Computed values

Q: What does ωB97M-V//ωB97X-D3(BJ) give for the gas-phase reaction Hf(CH3)2Cp2 + SiH(OSiH3)3 → HfH(CH3)Cp2 + Si(CH3)(OSiH3)3 (second reactant: a molecular model of a hydride; surface modeled: silica)?
A: The Eckart tunnelling factor κ at 100 °C for the highest TS is 1, the Eckart tunnelling factor κ at 200 °C for the highest TS is 1, the Eckart tunnelling factor κ at 300 °C for the highest TS is 1 and the Eckart tunnelling factor κ at 400 °C for the highest TS is 1.

Q: What does r2SCAN give for an O atom (bonded to 1 In, 1 Ga and 2 Zn; 2.85 Å from the defect) at interstitial H (charge -1; as H on metal; nearest metals Ga at 1.6 Å, Zn at 1.8 Å, Zn at 2.9 Å, Zn at 3.2 Å and Zn at 3.3 Å) in a-InGaZnO$_{4}$ (remark: not checked against measurements; a learned potential made the glass; the structure isn't a minimum in HSE06; usually not the lowest form at this charge; without the cell's charged background, about 0.2 eV higher per unit of positive charge; with the core hole its sign may differ)?
A: The O 1s XPS binding energy shift (initial-state approximation) referenced to the mean of all O sites in the defect-free film is 0.05 eV and the initial-state contribution to the O 1s binding energy shift, referenced to the same atom with no defect present is 0.01 eV.

Task: estimate the r2SCAN+rVV10 result for the etch step (*Si)2(*SiF)SiF + F2(g) → (*Si)2SiF2 + *SiF2 (F2 breaking the Si-Si dimer bond) on F-terminated Si(100)-(2×1), one F per dimer atom (surface area of 1.18 nm² per cell).
Answer: length of the new Si-F bond in the product (shorter of two) 1.58 Å and length of the new Si-F bond in the product (longer of two) 1.58 Å

Q: What does PBEsol give for adsorbed atomic S on the (100) surface of Cu (Fm-3m) (unreconstructed, with the step along [011], on the vicinal (9 -1 1) surface with terraces 11.4 Å wide, one S per 7.6 Å of step, with S at the step, bonded to 2 Cu of the step's foot, 2 Cu of the terrace and 1 Cu of the step's edge) (remark: not checked against measurements; on a coarse k-mesh; may be a saddle)?
A: The energy relative to the most stable step site is 0.19 eV.

Q: What does HSE06+rVV10 on r2SCAN+rVV10 geometries give for one Sr atom on a perfect InSe monolayer without a substrate (remark: not checked against measurements; may not be converged; a trap on the path costs more to leave)?
A: The out-of-plane migration barrier through the layer from the landing site is 0.74 eV.

Task: estimate the r2SCAN ΔSCF on r2SCAN+rVV10 geometries result for a C atom (bonded to 3 H and N; one of 8 alike) of intact adsorbed Sn(NMe2)4 on pristine Ir(111) (adsorbate coverage of 0.98 per nm²) (remark: its lab check passed, but had no case like this; partly dissociated, with a bond stretched by over 18%; at best metastable, as a reacted form is lower; a charge-transfer final state, so the main line may lie higher).
Answer: carbon 1s electron binding energy below the Fermi level after calibration against a single experimental peak 285.00 eV

Q: What does HSE06 ΔSCF on r2SCAN geometries give for an O–Ge defect pair (O$_{\mathrm{i}}$–Ge$_{\mathrm{Zr}}$) in m-zirconia (charge +2, on the O site with 3 Zr at 2.05 to 2.16 Å, atom: Zr with 8 O at 2.06 to 2.34 Å, 2.3 Å from the defect) (remark: such values missed their lab check, which had only other elements)?
A: The ΔBE(Zr 3d) vs. defect-free bulk is 0.57 eV.

Task: estimate the B3LYP-D4/C-PCM with no outer waters result for the aqueous species Cu(C$_{2}$H$_{4}$NO$_{2}$)(OH)⁻ (linear, singlet, ligand bound by 1 amine N; ligand, in any protonation state: glycinate).
Answer: O–H distance for the bond involving the most positive hydrogen atom 0.968 angstrom, ZPE correction 214.3 kJ mol⁻¹ and CN of Cu 2

Task: estimate the scalar-relativistic r2SCAN result for the He–Te pair (neutral atoms, isolated) (pair potential normalized to the Coulomb repulsion of the bare nuclei, lowest electronic state obtained) (remark: not checked against measurements).
Answer: interatomic screening function at 2.4 Å separation 0.000556, interatomic screening function at 2.6 Å separation 0.000321, interatomic screening function at 2.8 Å separation 0.000183 and interatomic screening function at 3 Å separation 0.000102

Q: What does harmonic transition-state theory on RPBE//rev-vdW-DF2 give for the reaction Mo(C6H6)2* → Mo(cyclo[CCHCHCHCHCH])(C6H6)* + H* on Mo(110) precovered with 11.4 O per nm² (in-plane cell area 1.75 nm²) (remark: the layer has a lower arrangement that the search missed; the barrier may be too high, as the path starts above the reactants' lowest state; the layer rearranges into a higher form than its reference, and a lower one may exist)?
A: The log10 γ (reaction probability per gas-phase collision with the surface, no blocking by the layer, 300 °C) is -14.4.

Task: estimate the PBEsol on HSE06 geometries result for an Au dopant on a Si site (Au$_{\mathrm{Si}}$) in α-quartz silica (charge 0, spin 1/2, about C1 symmetry, nucleus: Si with 4 O at 1.60 to 1.65 Å, 4.81 Å from the atom with the most spin) (remark: the isotropic part lacks core polarization).
Answer: A$_{iso}$(²⁹Si) 9.05 MHz and axial component b of the ²⁹Si hyperfine tensor (A∥ = a + 2b) -0.39 MHz

Task: estimate the r2SCAN+rVV10 result for the band of the bend of OH bonded to two Al (mixed with the rock of CH3 bonded to Si; the 2nd highest in wavenumber of 3 such; 2 modes per cell) at the reacting site after the step O-H* + SiMe3Cl → O-SiMe3* + HCl on hydroxylated α-Al2O3(0001), with 15.3 bridging OH per nm² (1.4 nm² cell) (remark: the product may have lower forms).
Answer: assigned motion's contribution to the vibrational band 51 %